First-principles data

formula  space group  system  method  static relative permittivity supplied to AMSET  ħω_po [meV]
Mg2CdZn2Se5  C2  temperature: 900, bands: hse06, carriers: electrons, doping: 19  phonons at Γ and the response to a field (r²SCAN)  8.4  31
CaSrP2  P-62m  -  phonons at Γ and the response to a field (r²SCAN)  11.4  34